Simulation summary

monoclinic MgPbZr2S6 [Pm, monoclinic], tantalum-on-zirconium substitution (Ta_Zr), 1 in 6; DFT (PBEsol) (remark: doubtful); energy of substitution 2.03 eV
trigonal SnSi2Ge3 [P3m1, trigonal], aluminum-on-tin substitution (Al_Sn), 1 in 4; r2SCAN meta-GGA (remark: doubtful: it includes the strain energy of another functional's geometry); energy of substitution -0.37 eV
monoclinic SnGe2C3 [Cc, monoclinic], boron-on-carbon substitution (B_C) (site 2 of 3), 1 in 18; DFT (PBEsol); energy of substitution 0.68 eV
cubic CoNi3Si8 [Pm-3m, cubic], ruthenium-on-nickel substitution (Ru_Ni), 1 in 12; SevenNet-0 (machine-learned potential); energy of substitution -0.33 eV
trigonal GaAl5N5P [P3m1, trigonal], cadmium-on-aluminum substitution (Cd_Al) (site 2 of 5), 1 in 15; PET-MAD-S 1.6 (machine-learned potential); energy of substitution 4.03 eV
monoclinic Sn4S5Se3 [Pm, monoclinic], iodine-on-selenium substitution (I_Se) (site 3 of 3), 1 in 6; SevenNet-l3i5+D3(BJ) (machine-learned potential); energy of substitution -0.47 eV
trigonal ScAgP2S6 [P-31c, trigonal], calcium-on-scandium substitution (Ca_Sc), 1 in 4; DFT (PBEsol) (remark: doubtful: it includes the strain energy of another functional's geometry); energy of substitution 1.28 eV
chalcopyrite magnesium germanium diphosphide, aluminum-on-germanium substitution (Al_Ge), 1 in 8; DFT (PBEsol); energy of substitution 0.08 eV
hexagonal Nb6AlSiC4 [P-6m2, hexagonal], lead-on-aluminum substitution (Pb_Al), 1 in 4; DFT (PBE); energy of substitution 1.34 eV
cubic YScF6 [Fm-3m, cubic], zirconium-on-yttrium substitution (Zr_Y), 1 in 4; MACE-MPA-0 (machine-learned potential); energy of substitution 2.40 eV
tetragonal Ga3SbS4 [I4/mmm, tetragonal], tin-on-antimony substitution (Sn_Sb), 1 in 4; DFT (PBE); energy of substitution -0.53 eV
trigonal Al2CS [P3m1, trigonal], tin-on-aluminum substitution (Sn_Al) (4-fold site), 1 in 18; PBE+D3 (remark: doubtful: it includes the strain energy of another functional's geometry); energy of substitution 3.46 eV
Mo4SSeTe6 [Pm], Bi substituting for Mo (site 1 of 4), 1 in 8; DFT (PBE) (remark: doubtful: it includes the strain energy of another functional's geometry); energy of substitution 2.91 eV
beta-trisilicon tetranitride [P63/m, hexagonal], oxygen-on-nitrogen substitution (O_N) (site 1 of 2), 1 in 16; r2SCAN meta-GGA; energy of substitution 1.50 eV
MgZnO2 [P4/mmm], Al substituting for Mg, 1 in 8; optB86b-vdW (remark: doubtful: it includes the strain energy of another functional's geometry); energy of substitution 1.27 eV
monoclinic KLiNb2O6 [C2, monoclinic], titanium-on-niobium substitution (Ti_Nb) (site 1 of 2), 1 in 6; r2SCAN meta-GGA; energy of substitution 1.25 eV